r2SCAN+U, with Pm³⁺ and U = 5 eV run on Ga3RuPm2 (P6_3/mmc, no. 194), U: 5, valence: 3 finished: r2SCAN+U bandgap with 4f electrons treated as valence = 0.00 eV
r2SCAN+U, with Gd³⁺ and U = 5 eV run on orthorhombic ScGdO3, U: 5, valence: 3 finished: r2SCAN+U bandgap with 4f electrons treated as valence = 4.94 eV